Computed values

Formula  System  Method  Average distance between Cu and the coordinating ring N of the ligand [Å]  Mean Cu–OH bond distance [Å]  Number of H-bonds donated to outer-shell waters  Number of hydrogen bonds accepted from outer-sphere water molecules
aqueous [Cu(CH2N5)(OH)]⁻  linear, singlet, ligand bound by 1 ring N; ligand, in any protonation state: 5-aminotetrazolate  B3LYP-D4/C-PCM with 12 explicit outer waters  1.879  1.855  2  6